HSE run on GaBa2SbO6 in Fm-3m (remark: without LO-TO splitting) finished: highest optical phonon frequency at Γ = 743 1/cm
SG4 run on Cd3MgS2Se2 in R3m (remark: without LO-TO splitting) finished: highest optical phonon frequency at Γ = 312 1/cm